r2SCAN+rVV10 predicts that one H2 molecule in amorphous SiO2 (at one cell's bottleneck, in a ring of 9 Si and 9 O atoms, centred 2.6 Å from the nearest atom of the undisturbed glass, closest contact H to O 2.39 Å, at the transition state) (remark: a learned potential made the glass; one of the path's saddles is unconfirmed, so the barrier may be too low) has a highest harmonic vibrational wavenumber of the guest in the rigid glass of 4400 cm-1, a 2nd highest harmonic normal-mode frequency of the gas species with the glass network fixed of 450 cm-1, a 3rd highest harmonic normal-mode frequency of the gas species with the glass network fixed of 260 cm-1, a 4th highest harmonic frequency of the guest (host atoms fixed) of 190 cm-1 and a 5th highest harmonic frequency of the guest (host atoms fixed) of 130 cm-1.